DFT results

Q: What does LC-ωPBE-D3(BJ)/SMD//B3LYP-D4 give for the solution-phase reaction H3PO4 + Si(OH)2(SiH3)2 → Si(OH)2(SiH3)(OP(O)(OH)2) + SiH4 (solvent: water) (in pure water, 1 M undissociated molecules, continuum solvation only) (remark: checked against only a few measurements)?
A: The Gibbs energy of reaction at 25 °C is -112.7 kJ/mol.

Q: What does PBE0-D3(BJ)//ωB97X-D3(BJ) give for the dissociative attachment of a free electron to GeH(NH2)3 (gas phase, products Ge(NH2)3⁻ and H) (remark: not checked against measurements)?
A: The thermochemical threshold energy at 0 K is 1.89 eV.

Task: estimate the r2SCAN-D4//PBE0-D3(BJ) result for the gas-phase reaction GeBr4 → GeBr3 + Br.
Answer: bond dissociation enthalpy at 298 K 287.0 kJ/mol

Q: What does harmonic transition-state theory on rev-vdW-DF2 give for the reaction CCHCHO* + O* → CCHCO* + OH* on the Ir(111) surface (remark: this method missed its lab check on barriers)?
A: The log10 of the forward rate constant in s⁻¹ (200 °C, per site at unit coverages) is -4.5, the log10 of the forward rate constant in s⁻¹ (300 °C, per site at unit coverages) is -1.2, the log10 of the forward rate constant in s⁻¹ (400 °C, per site at unit coverages) is 1.2 and the log10 of the backward rate constant in s⁻¹ (300 °C, per site at unit coverages) is -0.4.

Task: estimate the B2GP-PLYP-D3(BJ)//ωB97X-D3(BJ) result for gaseous AsCl3 (name: arsenic trichloride) (remark: not checked against measurements).
Answer: adiabatic ionization energy 10.33 eV, adiabatic electron affinity 1.78 eV and anion vertical detachment energy 3.79 eV

Task: estimate the PBEsol result for RP-phase Sr2TiO4 with 4 Ca_Sr per 4 f.u. (lowest arrangement found, stress-free, space group P-421m, the ideal Ruddlesden-Popper cell's axes a ≤ b, single domain at 0 K and fixed strain) (remark: the same calculation in r2SCAN+rVV10 missed its lab check).
Answer: permittivity between fields of ±1 MV/cm (along b) 73.3, polarization induced by 1 MV/cm (along b) 6.40 μC/cm² and energy density stored at 1 MV/cm (along b) 3.11 J/cm³

Q: What does LAK give for Ag (Fm-3m) (remark: not checked against measurements)?
A: The ballistic conductance per area (across the (001) plane) is 0.855 ×10¹⁵ S/m², the ballistic conductance per area (across the (110) plane) is 0.907 ×10¹⁵ S/m², the ballistic conductance per area (across the (111) plane) is 0.868 ×10¹⁵ S/m² and the ballistic conductance per area (mean over all planes) is 0.881 ×10¹⁵ S/m².

Q: What does r²SCAN give for the complex formed by carbon incorporated on the oxygen sublattice and hydrogen at an interstitial site (C(O)–H(i)) in corundum (Al2O3) (charge +1, C1 symmetry, local vibrational mode: the highest of 3, mainly a stretch of C-H)?
A: The anharmonic fundamental wavenumber (along this mode alone) is 3083 cm-1, the anharmonic first-overtone wavenumber is 6044 cm-1, the anharmonic fundamental wavenumber (with D in place of H) is 2284 cm-1, the anharmonic H/D wavenumber ratio is 1.350 and the anharmonic change of the wavenumber (from the harmonic one) is -3.8 %.

Q: What does RPBE + defect scattering theory give for off-center Si on Sc's site in ScSi (Cmcm) (remark: not checked against measurements)?
A: The residual resistivity in the dilute limit (averaged over directions) is 40.5 μΩ cm per at.%.

Task: estimate the optB88-vdW//rev-vdW-DF2 result for the surface step H2* + F* → HF* + H* over Si-terminated Mo3Si(110) (remark: the same calculation in rev-vdW-DF2 missed its lab check; the top lies below the separated reactants or products).
Answer: activation barrier from the separately adsorbed reactants 1.19 eV

Q: What does HSE06 give for interstitial Cl in In4AsP3 (P-43m) (an ordered alloy, with the pure elements as reservoirs) (remark: a lower state may be missing; not checked against measurements)?
A: The formation energy with Fermi level in mid gap is 1.09 eV, the most stable charge with Fermi level in mid gap is 1 e, the formation energy with Fermi level at valence band top (charge +1) is 0.52 eV and the formation energy with Fermi level at valence band top (charge -1) is 2.38 eV.

Q: What does harmonic transition-state theory on optB88-vdW//rev-vdW-DF2 give for the reaction CH3CH2OH* + Cl* → CH3CH2O* + HCl* on the Ni(111) surface (remark: the same calculation in rev-vdW-DF2 missed its lab check on barriers)?
A: The log10 of the forward rate constant in s⁻¹ (200 °C, per site at unit coverages) is 0.5, the log10 of the forward rate constant in s⁻¹ (300 °C, per site at unit coverages) is 2.7, the log10 of the forward rate constant in s⁻¹ (400 °C, per site at unit coverages) is 4.2 and the log10 of the backward rate constant in s⁻¹ (300 °C, per site at unit coverages) is 9.5.

Q: What does r²SCAN give for boron incorporated on the arsenic sublattice (B(As)) in AsGa (ground-state structure at each charge state q)?
A: The relaxation volume (charge -2, Fermi level at the valence band top) is -18.0 Å³, the relaxation volume (charge -2, Fermi level at the conduction band bottom) is -53.4 Å³, the slope of the formation energy with tensile biaxial strain in the (001) plane (charge -2, Fermi level at the valence band top) is 93 meV/% and the slope of the formation energy with tensile strain under uniaxial stress along [110] (charge -2, Fermi level at the valence band top) is 46 meV/%.

Task: estimate the rev-vdW-DF2 result for the reaction Al(Me-amd)Cl2* → Al(Me-amd)Cl* + Cl* on Al-terminated RuAl(100) (Me-amd: N,N'-dimethylacetamidinate).
Answer: Al-Cl distance in the transition state (breaking bond) 3.73 Å, magnitude of the transition state's imaginary frequency (rigid slab) 10 cm-1, net Bader charge on the adsorbate in the transition state -0.57 e and zero-point correction to the forward barrier -0.03 eV

Task: estimate the rev-vdW-DF2 result for solid Ti(C18H24N2)(NMe2)2 (C18H24N2 has SMILES CC1(C)CC(C)(C)CC(c2ccc[n-]2)(c2ccc[n-]2)C1) (molecular crystal, SG P21/c, 4 f.u./primitive cell).
Answer: mean Ti-N bond length 2.030 Å, mean Ti-C bond length 2.383 Å, shortest intermolecular C-H contact 2.40 Å, shortest intermolecular H-H contact 2.16 Å and shortest intermolecular N-H contact 2.69 Å

Task: estimate the scalar-relativistic CCSD(T) result for a two-atom system of uncharged Si and Ni in free space (zero of energy at infinitely separated atoms, lowest electronic state obtained) (remark: not checked against measurements; less sure, as one determinant describes the pair poorly).
Answer: interaction energy (0.8 Å apart) 150.7 eV

Task: estimate the r2SCAN-D4//ωB97X-D3(BJ) result for the protonolysis reaction IrCl(CO)3(g) + CH3OH(g) → Ir(CH3O)(CO)3(g) + HCl(g) (remark: the same calculation in ωB97M-V missed its lab check on transition metals' reaction enthalpies).
Answer: reaction enthalpy at 298 K 80.1 kJ/mol

Q: What does r2SCAN+rVV10 give for P42/nmc HfO2 containing 6.25 cation% La, 6.25 cation% Gd and compensating vacancies on 3.12% of O sites (fully relaxed Hf28La2Gd2O62 supercell, one special quasi-random structure) (remark: not checked against measurements; the tetragonal cell is distorted, and is tetragonal only on average; 4f levels left out)?
A: The calculated band gap (counting any defect levels) is 4.66 eV.

Task: estimate the HSE06 on r2SCAN geometries result for an O atom (bonded to 1 In, 2 Ga and 1 Zn; 3.38 Å from the defect) at an O vacancy holding one H (charge -1; as H on metal; the missing O was bonded to 2 Ga and 1 Zn; nearest metals In at 2.0 Å, In at 2.1 Å, In at 2.4 Å, Ga at 2.8 Å and Ga at 3.5 Å) in InGaZnO4 in the amorphous phase (remark: such values missed their lab check; a learned potential made the glass; it may ionize in a larger cell; metals trap two of the electrons, and in HSE06 such forms are almost never as stable as charge +1).
Answer: quadrupole coupling C_Q of ¹⁷O -2.28 MHz

Task: estimate the transition-state theory on HSE06-D3(BJ)//r2SCAN+rVV10 result for the reaction Si-H* + SiMe3(NMe2) → Si-SiMe3* + HNMe2 (SiMe3(NMe2) = (dimethylamino)trimethylsilane) on β-Si3N4(0001) surface terminated with 6.0 Si-H and 6.0 NH groups per nm² (surface cell area 1.50 nm², p = 10 Pa) (remark: r2SCAN+rVV10 missed its lab check on sticking probabilities; with estimated vibrations).
Answer: log10 of the rate constant of the reaction from the adsorbed state in s⁻¹ (250 °C) -14.3

Task: estimate the LAK on r2SCAN geometries result for an O atom (bonded to 3 In; 1.61 Å from the defect) at interstitial H (charge -1; as a hydroxyl; nearest metals In at 2.6 Å, In at 2.6 Å, In at 2.8 Å, In at 2.9 Å and In at 3.0 Å) in amorphous In-Ga-Zn-O (In:Ga:Zn = 10:1:1) (remark: such values missed their lab check; a learned potential made the glass; it may ionize in a larger cell; metals trap two of the electrons, and in HSE06 such forms are almost never as stable as charge +1; includes a lasting rearrangement of the glass).
Answer: quadrupole coupling C_Q of ¹⁷O 2.44 MHz

Q: What does binary-encounter-Bethe (BEB) theory on Hartree-Fock orbitals with an ωB97M-V threshold give for gaseous Zn(acac)2 (name: bis(acetylacetonato)zinc) (remark: not checked against measurements)?
A: The total electron-impact ionization cross section at 10 eV is 0.559 Å², the total electron-impact ionization cross section at 12 eV is 1.35 Å², the total electron-impact ionization cross section at 15 eV is 3.06 Å², the total electron-impact ionization cross section at 20 eV is 8.40 Å², the total electron-impact ionization cross section at 30 eV is 17.4 Å² and the total electron-impact ionization cross section at 50 eV is 26.1 Å².

Q: What does LDA give for monoclinic (P21/c) ZrO2 with Dy on 18.8% of the cation sites and compensating vacancies on 4.69% of the O sites (stress-free, one quasi-random Zr26Dy6O61 cell)?
A: The mean static permittivity (at fixed strain) is 18.5, the lowest principal static permittivity (at fixed strain) is 16.4, the middle principal static permittivity (at fixed strain) is 18.9 and the highest principal static permittivity (at fixed strain) is 20.2.

Q: What does scalar-relativistic MP2 give for an isolated pair of neutral Ne and Hg atoms (lowest electronic state found, classical scattering by the repulsive part of the potential, by centre-of-mass energy) (remark: not checked against measurements)?
A: The momentum-transfer cross section (at 100 eV) is 3.73 Å², the momentum-transfer cross section (at 300 eV) is 2.22 Å², the momentum-transfer cross section (at 1000 eV) is 1.13 Å² and the momentum-transfer cross section (at 3000 eV) is 0.558 Å².

Task: estimate the PBEsol ΔSCF on r2SCAN+rVV10 geometries result for a C atom (in CH4O2S, which has no bond to the surface; bonded to 3 H and S) of reacted MeSO3H (split into CH4O2S (with no bond to the surface) and O (on Si)) on dimerized Si(100) (2×1) fully covered by OH/H pairs, one per dimer, with the OH groups in line along one side of the row (coverage 0.85 × 10¹⁴ cm⁻²) (remark: not checked against measurements; other products may be lower).
Answer: core-level C 1s binding-energy shift (relative to C bonded to 3 H and S in gaseous MeSO3H) -2.51 eV

Task: estimate the r²SCAN result for an O atom (bonded to 4 In at 2.16 to 2.21 Å) in amorphous In-Ga-Zn-O (In:Ga:Zn = 3:1:2) (defect-free quenched configuration #2) (remark: such values missed their lab check; a learned potential made the glass).
Answer: quadrupole coupling C_Q of ¹⁷O 2.23 MHz and field-gradient asymmetry η 0.61

Q: What does r2SCAN ΔSCF on r2SCAN+rVV10 geometries give for a surface Cu atom (bonded to H and 9 Cu, and to Si of the adsorbate; 0.1 Å above the adsorbate-free surface's top heavy atom) beside intact adsorbed SiH3 on bare Cu(111) surface (coverage 1.14 × 10¹⁴ cm⁻²) (remark: its lab check passed, but had no case like this)?
A: The core-level Cu 2p3/2 binding energy (from the Fermi level, calibrated to one measured line) is 932.98 eV, the core-level Cu 2p3/2 binding-energy shift (relative to the substrate's own line) is 0.18 eV, the initial-state part of the Cu 2p3/2 shift (relative to the substrate's own line) is 0.26 eV and the final-state (screening) part of the Cu 2p3/2 shift (relative to the substrate's own line) is -0.08 eV.

Task: estimate the r2SCAN on HSE06 geometries result for C on Si's site next to interstitial H in zinc-blende SiGe (F-43m) (an ordered alloy, charge 0, spin 1/2, about C3v symmetry).
Answer: net spin on all the C atoms 0.07 electrons, net spin on all the Ge atoms 0.61 electrons, net spin on all the H atoms 0.12 electrons and net spin on all the Si atoms 0.20 electrons

Q: What does r²SCAN give for chlorine displaced off-center from the hafnium lattice site in Hf2Si (I4/mcm) (remark: not checked against measurements)?
A: The formation energy relative to that of Cl's most stable site (extreme Hf-rich limit, where a native defect costs no energy) is 5.62 eV, the formation energy relative to that of Cl's most stable site (extreme Si-rich limit, where a native defect costs no energy) is 0.00 eV and the formation energy relative to that of Cl's most stable site (chemical potentials midway between their two extremes) is 2.30 eV.

Q: What does ωB97M-V without VV10//ωB97X-D3(BJ) give for gaseous RuBr2(CO)4 (name: dibromotetracarbonylruthenium) (remark: not checked against measurements)?
A: The mean static electronic polarizability is 20.4 Å³.

Task: estimate the ωB97X-D3(BJ) result for gaseous CoH2⁺ (triplet, rearranged, cation of: cobalt dihydride).
Answer: harmonic wavenumber (mode 1 of 3 in ascending order) 1204 cm-1, harmonic wavenumber (mode 2 of 3 in ascending order) 1337 cm-1 and harmonic wavenumber (mode 3 of 3 in ascending order) 3806 cm-1

Task: estimate the HSE06 on r2SCAN+rVV10 geometries result for Si substituting for Hf at the 180° domain wall on (110) in ferroelectric orthorhombic (Pca2_1) Hf0.5Zr0.5O2 (with the tetragonal pattern reversed and the polar layers in register, cations ordered in planes that alternate along c, charge 0, defect at (0.5, 0.5, 0) of the non-polar parent's cell, one defect per 74 Å² of wall, wall moving with oxygen crossing the cation plane) (remark: not checked against measurements; depends on the cell's width; a well on the path isn't counted).
Answer: barrier for the wall to step through the defect (easier direction) 0.458 eV, barrier for the wall to step through the defect (harder direction) 0.768 eV, highest overall climb for the wall to pass the defect (easier direction) 0.740 eV and highest overall climb for the wall to pass the defect (harder direction) 1.145 eV